Q: What does SevenNet-0+D3(BJ) (machine-learned potential) give for AlScIn2O6 (C2/m, monoclinic)?
A: The energy of formation is -2.43 eV/atom.